With DFT-r2SCAN, we obtain for the (110) facet of InMg₃Zn₂ (P4/mmm, No. 123) (film 4.6 angstroms in thickness) a work function of 3.93 eV. With DFT-PBEsol, we obtain for In substituting for V in CaV2O5 (Pmmn) (1 in 8) (remark: not the ground state) a calculated widest gap near the Fermi level of 1.209 eV and a calculated gap between filled and empty levels of 0.000 eV. With DFT-r2SCAN, we obtain for Cd on the Ir site in Ba₂IrO₄ (I4/mmm, No. 139) (1 of 5 replaced) a density of states within about 0.4 eV of the Fermi level of 0.468 states/eV per atom. Calculations on GeMoSi (P4/nmm, No. 129) with PET-OMat-S (machine-learned potential) yield a volume of 15.2 Å³/atom. With mTASK, we obtain for Bi₂Pb₂Po₂S₃ (P3̄m1, No. 164) a calculated widest gap near the Fermi level of 1.111 eV and a calculated gap between filled and empty levels of 1.111 eV. Calculations on the (010) facet of GeHfSiTi (P2₁/m, No. 11) (film 3.7 angstroms in thickness) with DFT-r2SCAN yield a mean distance to the nearest neighbour of 2.580 Å, a distance between the film's outermost nuclei of 2.260 Å and a shortest distance between two atoms of 2.402 Å. Calculations on As on the Te site in Ga₄S₃Te (P3m1, No. 156) (1 of 4 replaced) with MACE-MPA-0+D3(BJ) (machine-learned potential) yield a substitution energy of 0.61 eV. With DFT-r2SCAN, we obtain for the (101̄1) facet of Ge₆MgNi₆ (P6/mmm, No. 191) (film 11.4 angstroms in thickness) a surface energy of 1.07 J/m2. Calculations on the (010) facet of IrPZr₂ (P2₁/m, No. 11) (film 7.6 angstroms in thickness) with DFT-r2SCAN yield a mean distance to the nearest neighbour of 2.573 Å, a distance between the film's outermost nuclei of 5.783 Å and a shortest distance between two atoms of 2.476 Å. Calculations on Fe₃Sb₂Ti₂ (R3m, No. 160) with DFT-PBEsol yield a hole mass (harmonic mean over directions) of 0.882 m_e, a shear modulus (Hill average) of 100.5 GPa, a Young's modulus (Hill average) of 255.3 GPa, an elastic constant C11 of 323.4 GPa and an elastic constant C12 of 122.2 GPa. With DFT-r2SCAN, we obtain for Pb substituting for As in SrAs (P-6m2) (4.17% Pb) a lattice constant a of 4.873 Å, a lattice constant c of 6.119 Å, a mean distance from the doped site to its nearest neighbour of 2.943 Å and a change in volume per atom of 1.140 %. Calculations on a neutral Cu vacancy (5-fold site) in AgCu₃P₄Sr₂ (P4̄m2, No. 115) (pure-element reservoirs, 30-atom supercell) with r²SCAN+SOC (remark: doubtful: it includes the strain energy of another functional's geometry) yield a formation energy of 1.06 eV.